First-principles data

Task: estimate the r2SCAN result for an O atom (bonded to 2 In and 1 Ga; to 3 In and 1 Ga without the defect; 3.72 Å from the defect) at an O vacancy holding two H (charge +2; as one H on metal and a hydroxyl; the missing O was bonded to 1 In, 1 Ga and 2 Zn; nearest metals Ga at 1.8 Å, Zn at 2.1 Å, In at 2.3 Å, Zn at 2.5 Å and Zn at 3.3 Å) in a-InGaZnO₄ obtained at a quenching rate of 270 K ps⁻¹ (remark: such values missed their lab check; a learned potential made the glass).
Answer: electric quadrupole coupling constant C_Q of the O-17 nucleus 4.16 MHz and electric field gradient asymmetry parameter 0.52